Computed values

At the B2GP-PLYP-D3(BJ)//ωB97X-D3(BJ) level, electron-impact dissociative attachment of SiClBr₂ gas forming SiClBr and Br⁻ (remark: not checked against measurements) shows a thermodynamic energy threshold E_thr at 0 K of -1.05 eV.

According to B2GP-PLYP-D3(BJ)//ωB97X-D3(BJ), the gas-phase dissociative ionization e⁻ + GeMe3(NHMe) → GeMe3 + NHMe⁺ (rearranged) + 2 e⁻ (remark: not checked against measurements) has a thermodynamic energy threshold E_thr at 0 K of 9.46 eV.

According to PBE0-D3(BJ)//ωB97X-D3(BJ), the gas-phase dissociative electron attachment e⁻ + MgCl(OiPr) → Mg(OiPr) + Cl⁻ (remark: not checked against measurements) has a thermodynamic energy threshold E_thr at 0 K of 1.12 eV.

According to r²SCAN-D4//ωB97X-D3(BJ), the reaction SbH₂Cl(g) + e⁻ → SbH₂⁺(g) + Cl⁻(g) + e⁻ (remark: not checked against measurements) has a thermodynamic energy threshold E_thr at 0 K of 8.50 eV.

At the PBE0-D3(BJ)//ωB97X-D3(BJ) level, the gas-phase dissociative electron attachment e⁻ + ZnEt(OiPr) → ZnEt⁻ + OiPr (remark: not checked against measurements) shows a thermodynamic energy threshold E_thr at 0 K of 2.86 eV.

At the PBE0-D3(BJ)//ωB97X-D3(BJ) level, the gas-phase dissociative ionization e⁻ + TaF5(py) → TaF5 + pyridine⁺ + 2 e⁻ (py: pyridine) (remark: not checked against measurements) shows a thermodynamic energy threshold E_thr at 0 K of 10.33 eV.

At the PBE0-D3(BJ)//ωB97X-D3(BJ) level, the gas-phase dissociative electron attachment e⁻ + Al(iBu)2 → Al(iBu) + iBu⁻ (remark: not checked against measurements) shows a thermodynamic energy threshold E_thr at 0 K of 1.93 eV.

At the CCSD(T)//ωB97X-D3(BJ) level, the gas-phase dissociative electron attachment e⁻ + 4-MeC6H4NH2 → C7H7⁻ (SMILES Cc1cc[c]cc1) + NH2 (parent molecule: 4-methylaniline) (remark: not checked against measurements) shows a thermodynamic energy threshold E_thr at 0 K of 3.30 eV.

At the ωB97M-V//ωB97X-D3(BJ) level, dissociative ionization of gaseous InCl₂(NH₃) to InCl₂⁺ + NH₃ + 2e⁻ by electron impact (remark: not checked against measurements) shows a thermodynamic energy threshold E_thr at 0 K of 8.99 eV.

According to PBE0-D3(BJ)//ωB97X-D3(BJ), the gas-phase dissociative ionization e⁻ + GaMe(NH2) → GaMe⁺ + NH2 + 2 e⁻ (remark: not checked against measurements) has a thermodynamic energy threshold E_thr at 0 K of 9.84 eV.

At the CCSD(T)//ωB97X-D3(BJ) level, the reaction GeBr₄(g) + e⁻ → GeBr₃⁺(g) + Br⁻(g) + e⁻ (remark: not checked against measurements) shows a thermodynamic energy threshold E_thr at 0 K of 7.89 eV.

According to CCSD(T)//ωB97X-D3(BJ), the gas-phase dissociative electron attachment e⁻ + ZnCl(OiPr) → ZnCl⁻ + OiPr (remark: not checked against measurements) has a thermodynamic energy threshold E_thr at 0 K of 1.72 eV.